Simulation summary

[HSE06] AgMg2GaTe4 (I-42m): formation energy = -0.71 eV per atom
[r²SCAN] Y3Ir3Al (Cmcm), (010) facet: work function = 2.43 eV
[HSE06+D3] CdZn2Se3 (Cc): volume = 23.9 Å³ per atom
[r²SCAN] cubic Ti2C, (100) facet: surface energy = 2.06 J/m²
[an independent-particle absorption spectrum (r²SCAN, shifted to G0W0's gap)] Ba2In2O5 (Ima2), gap: G0W0, wavelength: 589, thickness: 500: calculated height of the onset of absorption above the band gap = 0.80 eV, refractive index at 589 nm = 2.01, birefringence at 589 nm = 0.086
[r²SCAN] LaMgAl4 (P6/mmm), (20-23) surface: work function = 3.76 eV
[r²SCAN] spinel Co2GeO4, (210) facet: surface energy = 1.39 J/m²
[r²SCAN] CeIr3B2 (P6/mmm), (10-11) facet: adsorption energy of H2O by r2SCAN = -0.97 eV, adsorption energy of NH3 by r2SCAN = -1.24 eV, adsorption energy of H2O less that of NH3 by r2SCAN = 0.274 eV
[r²SCAN+rVV10] CrB-type NiB, (130) facet, treated as non-magnetic: surface energy = 2.34 J/m²
[r²SCAN] PtGe2 (Fm-3m), (211) surface: surface energy = 0.82 J/m²
[r²SCAN+D4] MoAs2O7 (P21/c): exfoliation energy = 18.38 meV/Å²
[r²SCAN] Sr2ScCrAsO3 (P4/nmm): volume = 16.7 Å³ per atom